First-principles data

ScGaP2O8 (space group P-4), +2% biaxial strain in the (001) plane by GGA-PBEsol => electron effective mass 0.72 m_e
CuInGeSe4 (space group I-4) by HSE06 hybrid DFT => calculated band gap 1.7 eV [measured: CuInGeSe4 (tetragonal): band gap = 1.23 eV]
Gd1 Ni1 Ru1 Si2 (space group I$\bar{4}$m2), uniaxial [001] strain of +2.25%, laterally clamped by GGA-PBE => magnetic moment 1.4 μB/atom
Cu1 Rh1 (space group P$\bar{6}$m2) by r2SCAN meta-GGA (remark: doubtful: it includes the strain energy of another functional's geometry) => formation energy 0.1 eV/atom